Computed values

At the HSEsol level, the (112̄0) face of La₂SbSe [R3̄m] (11.1 Å film) (remark: doubtful: it includes the strain energy of another functional's geometry) shows a surface formation energy of 1.00 J m⁻².
According to EAM (force field), the (112̄0) face of Ta₂W₃ [R3̄m] (9.0 Å film) has a surface formation energy of 2.31 J m⁻².
At the MACE-MPA-0 (machine-learned potential) level, the (112̄0) face of MgSc₂O [R3m] (6.4 Å film) shows a surface formation energy of 1.10 J m⁻².
At the GGA-PBEsol level, the (010) face of Pb₃TeO₄I₂ [Amm2] (5.7 Å film) shows a surface formation energy of 0.43 J m⁻².
According to r²SCAN+D4, the (101̄0) face of CsMgI₃ (cesium magnesium iodide) [P6₃/mmc] (7.0 Å film) (remark: doubtful: it includes the strain energy of another functional's geometry) has a surface formation energy of 0.11 J m⁻².
At the HISS+SOC level, the (010) face of K₃LaF₆ [C2/m] (6.7 Å film) (remark: doubtful: it includes the strain energy of another functional's geometry) shows a surface formation energy of 0.24 J m⁻².
At the GGA-PBEsol level, the (110) face of NbMoPt₄ [Pmmm] (6.8 Å film) shows a surface formation energy of 2.21 J m⁻².
At the PET-OMAD-S (machine-learned potential) level, the (001) surface of wilkmanite (Ni3Se4) [C2/m] (10.5 Å film) shows a surface formation energy of 1.05 J m⁻².